MgRh2Cu (C2/m)
functional: r2SCAN meta-GGA
unscreened Drude plasma energy: 5.36 eV
minimum Drude plasma frequency over polarization directions: 3.40 eV
lowest plasmon energy: 9.52 eV
plasmonic quality factor −ε<sub>1</sub>/ε<sub>2</sub> at 633 nm: 0.46
solar energy absorption of an opaque layer: 32 %
light transmittance τ<sub>v</sub> of a 10 nm layer: 22 %

In<sub>2</sub>Sc<sub>4</sub>O (#139)
functional: r2SCAN meta-GGA
mean Bader effective charge Q<sub>B</sub> of Sc: 1.46 e
mean Bader effective charge Q<sub>B</sub> of In: -2.15 e
mean Bader effective charge Q<sub>B</sub> of O: -1.55 e

PtNi<sub>12</sub>Fe<sub>3</sub> (#123)
functional: r2SCAN meta-GGA
Fe 3d partial density of states at the Fermi level per eV per Fe atom: 0.29
Ni 3d partial density of states at the Fermi level per eV per Ni atom: 0.73
Pt 5d partial density of states at the Fermi level per eV per Pt atom: 0.80

C<sub>12</sub>H<sub>22</sub>CdN<sub>4</sub>O<sub>14</sub> (#2)
functional: r2SCAN+rVV10
hole effective mass m<sub>h</sub>* at 13° from [100]: 14 m₀
hole mass m<sub>h</sub> at 9 degrees from [1−1−1]: 47 m₀

HoTbCl<sub>3</sub> (#12)
functional: HSE06 hybrid DFT
remark: 4f levels left out
calculated smallest direct band-gap energy E<sub>g</sub>,dir: 1.37 eV

GaNiY<sub>2</sub> (#11)
functional: r2SCAN meta-GGA
bulk elastic modulus: 70 GPa

CeLa<sub>2</sub>K<sub>3</sub>O<sub>6</sub> (#12)
functional: r2SCAN+U
occupation n_5d per Ce atom: 1.2
centroid of the occupied Ce 5d PDOS (E<sub>VBM</sub> = 0): -4.27 eV
occupation n_4f per Ce atom: 1.2
centroid of the occupied Ce 4f PDOS (E<sub>VBM</sub> = 0): -0.42 eV
occupation n_2p per O atom: 4.9
centroid of the occupied O 2p PDOS (E<sub>VBM</sub> = 0): -3.79 eV

IrNi<sub>2</sub>Ge (#123)
functional: r2SCAN meta-GGA
spectral extent of optical hyperbolicity: 0.00 eV
absorptive part ε<sub>2</sub> of the interband dielectric function averaged from 800 to 2500 nm: 49

phenakite-type lithium orthomolybdate
functional: r2SCAN meta-GGA
in-plane (ab) electron effective mass: 40 m₀
electron effective mass along the c axis: 34 m₀

Hf<sub>2</sub>Mg<sub>2</sub>SrO<sub>7</sub> (#139)
functional: r2SCAN meta-GGA
splitting of the top two valence bands: 0.01 eV

SnTiK<sub>2</sub>O<sub>4</sub> (#59)
functional: r2SCAN meta-GGA
modulus of the titanium nuclear quadrupole coupling e²Qq/h: 28.9 MHz
highest Ti NQR frequency: 6.18 MHz
EFG V<sub>zz</sub> (Sn): -27.2 ×10²¹ V/m²
Sn quadrupolar asymmetry parameter η<sub>Q</sub>: 0.41

AlPt<sub>6</sub>Ti<sub>5</sub> (#65)
functional: r2SCAN meta-GGA
absolute value of the spin moment μ<sub>S</sub> at the Ti site (SOC included): 0.63 μB
total m<sub>s</sub> (with SOC): 0.82 μB per formula unit

W<sub>2</sub>Ta<sub>2</sub>O<sub>11</sub> (#166)
functional: GW (G0W0 from r2SCAN)
calculated E<sub>gap</sub>: 4.83 eV

Ag<sub>2</sub>Cu<sub>4</sub>Y<sub>3</sub> (#12)
functional: r2SCAN meta-GGA
reflectance (λ = 450 nm): 40 %
reflectance (λ = 550 nm): 68 %
reflectance (λ = 633 nm): 75 %
reflectance (λ = 650 nm): 76 %

SrCa3Zn2 (P4mm)
functional: r2SCAN meta-GGA
C<sub>11</sub>: 49.1 GPa
C<sub>12</sub>: 11.6 GPa
C<sub>13</sub>: 14.4 GPa
C<sub>33</sub>: 39.9 GPa
C<sub>44</sub>: 15.2 GPa
C<sub>66</sub>: 19.1 GPa

In<sub>2</sub>Ru<sub>2</sub>LaB (#123), ruthenium-99 Mössbauer spectra
functional: r2SCAN meta-GGA
Ru IS vs. Ru metal: -0.46 mm/s
Ru quadrupole coupling constant: -0.52 mm/s
EFG V<sub>zz</sub> (Ru): -6.74 ×10²¹ V/m²
Ru quadrupolar asymmetry parameter η<sub>Q</sub>: 0.38

InZnHo (#194)
functional: r2SCAN meta-GGA
spectral extent of optical hyperbolicity: 0.00 eV
absorptive part ε<sub>2</sub> of the interband dielectric function averaged from 800 to 2500 nm: 27

SnNi<sub>2</sub>Y (#51)
functional: r2SCAN meta-GGA
reflectance (λ = 450 nm): 50 %
reflectance (λ = 550 nm): 54 %
reflectance (λ = 633 nm): 57 %
reflectance (λ = 650 nm): 56 %

PaCuRbSe<sub>3</sub> (#63)
functional: r2SCAN+rVV10
calculated E<sub>gap</sub>: 0.77 eV

Ba2AuIn12 (P4/nbm)
functional: r2SCAN meta-GGA
occupation n_5p per In atom: 2.1
centre of gravity of the occupied In 5p states with respect to the Fermi energy: -2.88 eV

Na2CrSb2S6 (C2/m)
functional: HSE06 hybrid DFT
calculated E<sub>gap</sub>: 0.00 eV

lithium indium pyrophosphate (#4)
functional: r2SCAN meta-GGA
Pugh ratio (K/G): 1.54
longitudinal wave velocity: 5.66 km s⁻¹
transverse elastic wave velocity v<sub>t</sub>: 3.34 km s⁻¹
average acoustic velocity: 3.70 km s⁻¹
Debye temperature: 473 K
κ<sub>min</sub>: 1.3 W/(m·K)

VNiMg<sub>30</sub>O<sub>32</sub> (#123)
functional: r2SCAN+U
magnetisation μ<sub>0M</sub>: 0.098 T

Mg3ZnO4 (P4/mmm)
functional: r2SCAN meta-GGA
mean Bader effective charge Q<sub>B</sub> of Mg: 1.75 e
mean Bader effective charge Q<sub>B</sub> of Zn: 1.31 e
mean Bader effective charge Q<sub>B</sub> of O: -1.64 e